Computed values

Task: estimate the GGA-PBEsol result for a neutral Ti-on-Ta antisite (8-fold site) in TiTa (P4/mmm) (32-atom cell, Ti-rich).
Answer: E_form 0.21 eV

Task: estimate the LAK result for orthorhombic CHf₂N₂Nb₂ (Imm2).
Answer: average DOS within approximately ±0.4 eV of the Fermi level 0.371 states/eV per atom

Task: estimate the HSE12s result for a neutral Pd vacancy (site 2 of 4) in LaPd9In2 (P4/mmm) (24-atom cell).
Answer: average DOS within approximately ±0.4 eV of the Fermi level 0.277 states/eV per atom

Q: What does GGA-PBEsol give for the neutral yttrium vacancy (V_Y) in tetragonal Ga₇PdY₂ (P4̄m2) (supercell size: 30 atoms)?
A: The average DOS within approximately ±0.4 eV of the Fermi level is 0.309 states/eV per atom.

Task: estimate the LAK result for K2Rh2Se3S (Cm).
Answer: calculated E_g 1.37 eV

Q: What does HLE17 give for a 2D slab of CdPb₃SSe₃ (remark: doubtful)?
A: The ionization potential is 5.82 eV.

Q: What does PBEsol+DMFT give for Mg substituting for Mn in Ti3MnFe2 (P4/mmm) (1 in 4)?
A: The maximum dynamically screened moment of a d shell in the paramagnetic state is 1.617 μB and the largest equal-time local magnetic moment of any d shell is 2.518 μB.

Task: estimate the GGA-PBEsol result for Sc3RuAl2 (P4/mmm).
Answer: average DOS within approximately ±0.4 eV of the Fermi level 0.398 states/eV per atom

Task: estimate the r²SCAN result for the tetragonal Al₂CoNi₂Pt(110) surface (P4mm) (8.0 Å thick film) (remark: doubtful).
Answer: E_vac − E_F 4.87 eV

Q: What does GGA-PBEsol give for the hexagonal Ni₃Sn(101̄0) surface (P6₃/mmc) (4.5 Å thick film)?
A: The E_vac − E_F is 4.64 eV.

Task: estimate the GGA-PBEsol result for the (010) surface of Co5PdNi6 (Cmmm) (15.7 Å film) (remark: doubtful).
Answer: spin polarization near E_F -79.35 %

Q: What does HSE give for iron substituting for aluminum (Fe_Al) (3-fold site) in orthorhombic Al₃Ni (Pnma) (on 1 of 24 sublattice sites)?
A: The average DOS within approximately ±0.4 eV of the Fermi level is 0.256 states/eV per atom, the spin polarization near E_F is -1.41 %, the total magnetic moment per cell is 2.91 μB and the maximum local spin moment is 3.024 μB.

Task: estimate the PBEsol+DMFT result for rhodium substituting for cobalt (Rh_Co) in tetragonal CoGa₂Ir (P4/mmm) (on 1 of 8 sublattice sites).
Answer: maximum dynamically screened moment of a d shell in the paramagnetic state 0.270 μB and largest equal-time local magnetic moment of any d shell 1.379 μB

Q: What does r²SCAN give for tetragonal AsMnOZn (P4mm) (remark: doubtful)?
A: The average DOS within approximately ±0.4 eV of the Fermi level is 0.326 states/eV per atom.

Q: What does DFT-LDA give for the tetragonal GaNiRuV(100) surface (I4̄m2) (7.6 Å thick film)?
A: The average DOS within approximately ±0.2 eV of the Fermi level is 0.867 states/eV per atom.

Task: estimate the r²SCAN result for iron substituting for cobalt (Fe_Co) (next to 11 Co and 1 Si) in tetragonal Co₈Si (I4/mmm) (on 1 of 24 sublattice sites).
Answer: substitution energy E_sub -0.03 eV

Q: What does r²SCAN give for the trigonal Ba₂SnTe₃(112̄0) surface (P3̄m1) (11.9 Å thick film)?
A: The E_vac − E_CBM is 2.62 eV.

Task: estimate the HSE12s result for the rhombohedral N₃Na(101̄0) surface (5.3 Å thick film).
Answer: E_vac − E_CBM 2.06 eV

Q: What does r²SCAN give for the (100) surface of AgSn4Se5 (I4/m) (9.2 Å film)?
A: The specific surface energy is 0.24 J m-2.

Q: What does r²SCAN give for the (100) surface of BaAgBi (P4/nmm) (5.0 Å film)?
A: The specific surface energy is 0.56 J m-2.

Task: estimate the DFT-LDA result for the tetragonal As₂CuU(100) surface (P4/nmm) (7.8 Å thick film).
Answer: total magnetic moment per atom 0.47 μB per atom

Task: estimate the HSE result for Au substituting for Rh in Hf2RhAl3 (R-3m) (1 in 4).
Answer: substitution energy E_sub 1.20 eV

Task: estimate the SCAN+rVV10 result for triclinic Cl₂PtTe (P1̄) (remark: doubtful).
Answer: directionally averaged hole effective mass (harmonic mean) 1.242 m_0

Task: estimate the PBEsol+D3(BJ) result for the (11-20) surface of MgHg3Te4 (R3m) (9.2 Å film).
Answer: ionization potential 5.14 eV

Q: What does DFT-LDA give for neutral sulfur on the lead site (S_Pb) (next to 5 S and 1 Se) in orthorhombic Pb₄S₃Se (Fmm2) (32-atom supercell, referenced to the pure elements) (remark: doubtful: it includes the strain energy of another functional's geometry)?
A: The E_form is 2.61 eV.

Task: estimate the GGA-PBEsol result for N substituting for O (next to 1 Ir and 1 W) in IrWO5 (Pm) (1 in 20) (remark: doubtful: it relaxed to a cell whose proportions differ from the given one's by over 8%).
Answer: average DOS within approximately ±0.4 eV of the Fermi level 0.254 states/eV per atom

Task: estimate the HISS result for platinum substituting for nickel (Pt_Ni) (next to 6 Cu and 6 Ni) in trigonal Al₂Cu₃Ni (P3m1) (doped with 25% platinum).
Answer: average DOS within approximately ±0.4 eV of the Fermi level 0.241 states/eV per atom, spin polarization near E_F -1.25 % and total magnetic moment per cell 0.961 μB

Task: estimate the vdW-DF2 result for tetragonal InLa₂Zn (P4/mmm) (remark: doubtful: it includes the strain energy of another functional's geometry).
Answer: heat of formation -0.40 eV/atom

Task: estimate the DD-RSH-CAM result for Te substituting for Si (site 1 of 3) in 6H-SiC (P63mc) (1 in 24) (remark: doubtful).
Answer: total magnetic moment per cell 0.000 μB

Task: estimate the GGA-PBEsol result for a (101)-oriented slab of In₂LaPd₄ (about 9 Å thick, orientation given in the ordered crystal's axes, with tin in place of the outermost indium).
Answer: average DOS within approximately ±0.2 eV of the Fermi level 0.458 states/eV per atom

Task: estimate the DFT-LDA result for a sheet of CaBiBS4 (C2/m) (1 layer) (remark: doubtful).
Answer: directionally averaged hole effective mass (harmonic mean) 0.519 m_0

Task: estimate the DFT-LDA result for the neutral magnesium vacancy (V_Mg) in tetragonal AgBaMg (P4/nmm) (24-atom supercell, referenced to the pure elements) (remark: doubtful: it includes the strain energy of another functional's geometry).
Answer: E_form 1.59 eV